When NaAlTe2 (I4/mcm) is calculated with DD-r2SCANH with spin-orbit coupling, the computed band gap is 2.43 eV.